DFT-PBEsol predicts that Sn$_{3}$C$_{2}$Ge [No. 156] (P = 8 GPa) has a change in volume of -8.245 %.